First-principles data

When the band of the O-H stretch of OH bonded to Hf (the higher in wavenumber of 2 such; one mode per cell) at the reacting site after the step Hf-O-H* + Ti(OMe)4 → Hf-O-Ti(OMe)3* + MeOH (earlier: HfCl4 binds at O-H and loses Cl as HCl, then H2O replaces the grafted group's Cl with OH, releasing HCl (three times)) on (101) surface of α-cristobalite SiO₂ with 4.9 Q³ silanols/nm² (1.6 nm² supercell) is calculated with DFT (PBEsol) (remark: not checked against measurements; the product may have lower forms; rough, from few k-points), the infrared intensity (per cell, summed over both in-plane directions) is 180 km/mol.